First-principles data

RhF* dissociation to Rh* and F* on Rh(111) at a preadsorbed B coverage of 23.8 nm⁻², lateral cell area: 1.01 nm² by rev-vdW-DF2 (remark: this method missed its lab check on clean surfaces' barriers; the surface itself rearranges; the layer rearranges into a lower form than its reference; an adsorbed state may be short-lived; the layer has a lower arrangement that the search missed; the saddle has no imaginary mode on a rigid slab; counts from the reactant's rearranged layer) → reverse activation energy relative to the separately adsorbed products 1.61 eV